Simulation summary

r2SCAN predicts that PtRhMnSc (F4̄3m, #216) has a reflectance trough wavelength of 400 nm and a reflectance R(λ_dip) of 37 %.

r2SCAN predicts that Au₃Sc₅ (P6₃/mcm, #193) has a reflectance trough wavelength of 440 nm and a reflectance R(λ_dip) of 42 %.

r2SCAN gives Al₁₆Co₇Sc₆ (Fm3̄m, #225) a reflectance trough wavelength of 540 nm and a reflectance R(λ_dip) of 46 %.

r2SCAN predicts that ZnIr₂Ge (P4/mmm, #123) has a reflectance trough wavelength of 390 nm and a reflectance R(λ_dip) of 41 %.